First-principles data

Task: estimate the r²SCAN result for InGa4N3As2 (No. 160).
Answer: a 3.576 Å, lattice parameter c 44.52 Å, volumetric mass density 5.915 g/cm³ and mean nearest-neighbor separation 2.060 Å

Task: estimate the r²SCAN result for BaSrAl4S4Se4 (No. 21) (at 6 GPa).
Answer: a 5.944 Å, unit-cell edge length b 10.45 Å, lattice parameter c 10.52 Å, volumetric mass density 3.951 g/cm³, mean nearest-neighbor separation 2.383 Å and shortest center-to-vertex distance in the Ba coordination polyhedron 3.134 Å

Task: estimate the r²SCAN result for Co2GaGe (Fm-3m).
Answer: a 5.734 Å, volumetric mass density 9.166 g/cm³ and mean nearest-neighbor separation 2.483 Å

Task: estimate the r²SCAN result for CsPdBr3 (No. 12) (+3% biaxial strain parallel to (100)).
Answer: a 7.279 Å, unit-cell edge length b 11.19 Å, lattice parameter c 9.539 Å, volumetric mass density 4.122 g/cm³, mean nearest-neighbor separation 2.669 Å and shortest center-to-vertex distance in the Br coordination polyhedron 2.432 Å

Task: estimate the HSE06 result for Cd4SSeTe2 (No. 160) (+0.5% biaxial strain parallel to (0001)).
Answer: a 4.467 Å, lattice parameter c 43.48 Å, volumetric mass density 5.409 g/cm³, mean nearest-neighbor separation 2.683 Å, shortest center-to-vertex distance in the Se coordination polyhedron 2.654 Å and d_max from Se to its first coordination shell 2.703 Å

Q: What does r²SCAN give for Ba4SSe3 (Cmmm) (+1.2% biaxial strain in the (100) plane)?
A: The a is 9.245 Å, the unit-cell edge length b is 13.34 Å, the lattice parameter c is 4.717 Å, the volumetric mass density is 4.671 g/cm³, the mean nearest-neighbor separation is 3.293 Å and the shortest center-to-vertex distance in the Ba coordination polyhedron is 3.268 Å.

Task: estimate the r²SCAN result for Al2WO6 (P-31m) (at 10 GPa).
Answer: a 4.701 Å, lattice parameter c 4.224 Å, volumetric mass density 6.856 g/cm³, mean nearest-neighbor separation 1.874 Å, shortest center-to-vertex distance in the W coordination polyhedron 1.910 Å and d_max from W to its first coordination shell 1.910 Å

Q: What does r²SCAN give for TaSb2 (No. 2)?
A: The a is 3.691 Å, the unit-cell edge length b is 5.461 Å, the lattice parameter c is 7.490 Å, the volumetric mass density is 10.32 g/cm³, the mean nearest-neighbor separation is 2.859 Å and the average distance between Sb and its 5 nearest neighbours is 2.916 Å.